Computed values

Task: estimate the r2SCAN+DMFT at 600 K result for MgCr2O4 (Fd-3m) (double counting: following, kelvin: 600).
Answer: percentage of magnetic-ion-derived states at the poorer edge of the DMFT gap E_g, reported as 0 if E_g is zero or set by a wide band 82 %

Q: What does r2SCAN+DMFT at 600 K with a fixed double counting give for tetragonal Cu1 In8 Tc2 (P4/mmm, #123) (double counting: fixed, kelvin: 600)?
A: The percentage of magnetic-ion-derived states at the poorer edge of the DMFT gap E_g, reported as 0 if E_g is zero or set by a wide band is 0.00 %.

Task: estimate the r2SCAN+DMFT at 600 K result for cubic O3 Sr1 Tc1 (Pm-3m, #221) (double counting: following, kelvin: 600).
Answer: percentage of magnetic-ion-derived states at the poorer edge of the DMFT gap E_g, reported as 0 if E_g is zero or set by a wide band 73 %